Computed values

Formula & System & Functional & Remark & Electric quadrupole coupling constant C_Q of the O-17 nucleus [MHz] & Asymmetry parameter of the nuclear quadrupole interaction \\
\hline
amorphous InGaZnO4 & O atom (bonded to 1 Ga and 3 Zn; 3.43 Å from the defect) at an O vacancy holding one H (charge -1; as H on metal; the missing O was bonded to 3 In and 1 Ga; nearest metals Ga at 1.5 Å, Zn at 1.9 Å, Ga at 2.2 Å, Zn at 3.2 Å and Ga at 3.3 Å) & r2SCAN & such values missed their lab check; a learned potential made the glass; metals trap two of the electrons, and in HSE06 such forms are almost never as stable as charge +1 & -2.38 & 0.78 \\